Crystal & Space group & Theory & Result \\
\hline
pyroxene NiCaGe2O6 & - & r²SCAN+U & calcium phonon band centre 212 1/cm; nickel phonon band centre 217 1/cm; germanium phonon band centre 298 1/cm; oxygen phonon band centre 469 1/cm \\
Sc4ZrN4 & I4/m & r2SCAN meta-GGA & scandium phonon band centre 275 1/cm; zirconium phonon band centre 187 1/cm; nitrogen phonon band centre 463 1/cm \\
rhombohedral Bi2Te3 & R-3m & r²SCAN+rVV10 & bismuth phonon band centre 69 1/cm; tellurium phonon band centre 92 1/cm \\
SrMg5Sb4 & P-3m1 & r²SCAN+rVV10 & strontium phonon band centre 105 1/cm; magnesium phonon band centre 198 1/cm; antimony phonon band centre 104 1/cm \\
ZrHfGe2O8 & I-4m2 & r2SCAN meta-GGA & hafnium phonon band centre 160 1/cm; zirconium phonon band centre 232 1/cm; germanium phonon band centre 314 1/cm; oxygen phonon band centre 476 1/cm \\
ErAsSe & Pnma & r2SCAN meta-GGA & first moment of the normalized phonon density of states 136 1/cm; Debye temperature ΘD based on the mean phonon frequency ⟨ω⟩ 261 K; largest phonon band gap 0 1/cm; zero-point vibrational energy 25.3 meV per atom; specific heat capacity at constant volume cV (T = 298 K) 0.224 J g⁻¹ K⁻¹ \\
FeNbTe3 & P21/m & r²SCAN+rVV10 & iron phonon band centre 190 1/cm; niobium phonon band centre 163 1/cm; tellurium phonon band centre 114 1/cm \\
Ti5Ge4 & Pnma & r2SCAN meta-GGA & titanium phonon band centre 231 1/cm; germanium phonon band centre 188 1/cm \\
IrAgF5 & C2/c & r2SCAN meta-GGA & silver phonon band centre 83 1/cm; iridium phonon band centre 187 1/cm; fluorine phonon band centre 318 1/cm \\
Bi2SmO4I & P4/mmm & r2SCAN meta-GGA & samarium phonon band centre 133 1/cm; bismuth phonon band centre 109 1/cm; oxygen phonon band centre 376 1/cm; iodine phonon band centre 71 1/cm \\
BiTlTe2 & R-3m & r²SCAN+rVV10 & thallium phonon band centre 43 1/cm; bismuth phonon band centre 64 1/cm; tellurium phonon band centre 87 1/cm \\
SnSr2O2S2 & C2/m & r2SCAN meta-GGA & strontium phonon band centre 131 1/cm; tin phonon band centre 157 1/cm; oxygen phonon band centre 410 1/cm; sulfur phonon band centre 200 1/cm \\
Sr2LaBiO6 & P21/c & r2SCAN meta-GGA & strontium phonon band centre 126 1/cm; lanthanum phonon band centre 143 1/cm; bismuth phonon band centre 161 1/cm; oxygen phonon band centre 347 1/cm \\
KAsF6 & R-3 & r2SCAN meta-GGA & potassium phonon band centre 103 1/cm; arsenic phonon band centre 350 1/cm; fluorine phonon band centre 347 1/cm \\
AgKF3 & Pnma & r2SCAN meta-GGA & first moment of the normalized phonon density of states 186 1/cm; Debye temperature ΘD based on the mean phonon frequency ⟨ω⟩ 357 K; largest phonon band gap 7 1/cm; zero-point vibrational energy 34.6 meV per atom; specific heat capacity at constant volume cV (T = 298 K) 0.562 J g⁻¹ K⁻¹ \\
tetragonal MoSrO4 & - & r2SCAN meta-GGA & strontium phonon band centre 135 1/cm; molybdenum phonon band centre 289 1/cm; oxygen phonon band centre 433 1/cm \\
Mn2Hf & P63/mmc & r2SCAN meta-GGA & hafnium phonon band centre 117 1/cm; manganese phonon band centre 205 1/cm \\
Al2TeS2 & I41md & r²SCAN+rVV10 & aluminum phonon band centre 311 1/cm; tellurium phonon band centre 93 1/cm; sulfur phonon band centre 270 1/cm \\
Zn3MnFe8O16 & P-4m2 & r²SCAN+U & zinc phonon band centre 183 1/cm; manganese phonon band centre 215 1/cm; iron phonon band centre 247 1/cm; oxygen phonon band centre 440 1/cm \\
Au2HgF8 & P4/mcc & r2SCAN meta-GGA & mercury phonon band centre 91 1/cm; gold phonon band centre 144 1/cm; fluorine phonon band centre 307 1/cm \\
PrCrO3 & Pnma & r²SCAN+U & praseodymium phonon band centre 138 1/cm; chromium phonon band centre 328 1/cm; oxygen phonon band centre 429 1/cm \\
Ni12SrB6 & R-3m & r2SCAN meta-GGA & strontium phonon band centre 128 1/cm; nickel phonon band centre 223 1/cm; boron phonon band centre 496 1/cm \\
MnSn2 & I4/mcm & r2SCAN meta-GGA & manganese phonon band centre 164 1/cm; tin phonon band centre 93 1/cm \\
Ni2MgO4 & I41/amd & r²SCAN+U & first moment of the normalized phonon density of states 402 1/cm; Debye temperature ΘD based on the mean phonon frequency ⟨ω⟩ 770 K; largest phonon band gap 0 1/cm; zero-point vibrational energy 74.7 meV per atom; specific heat capacity at constant volume cV (T = 298 K) 0.617 J g⁻¹ K⁻¹ \\
Ti2FeNiSb2 & R3m & r2SCAN meta-GGA & titanium phonon band centre 233 1/cm; iron phonon band centre 253 1/cm; nickel phonon band centre 207 1/cm; antimony phonon band centre 160 1/cm \\
tetragonal YC2 & I4/mmm & r2SCAN meta-GGA & yttrium phonon band centre 145 1/cm; carbon phonon band centre 582 1/cm \\
Ag2SiO3 & P212121 & r2SCAN meta-GGA & silver phonon band centre 98 1/cm; silicon phonon band centre 565 1/cm; oxygen phonon band centre 478 1/cm \\
GaY3O6 & Cmc21 & r2SCAN meta-GGA & yttrium phonon band centre 194 1/cm; gallium phonon band centre 252 1/cm; oxygen phonon band centre 424 1/cm \\
NbYO4 & P2/c & r2SCAN meta-GGA & yttrium phonon band centre 186 1/cm; niobium phonon band centre 263 1/cm; oxygen phonon band centre 443 1/cm \\
Rb3Au3Sb2 & R-3m & r²SCAN+rVV10 & rubidium phonon band centre 69 1/cm; gold phonon band centre 60 1/cm; antimony phonon band centre 118 1/cm \\
Sn7GeO16 & Immm & r2SCAN meta-GGA & tin phonon band centre 216 1/cm; germanium phonon band centre 253 1/cm; oxygen phonon band centre 476 1/cm \\
BiGaPd2Zr2 & I-42d & r2SCAN meta-GGA & zirconium phonon band centre 165 1/cm; palladium phonon band centre 147 1/cm; gallium phonon band centre 151 1/cm; bismuth phonon band centre 107 1/cm \\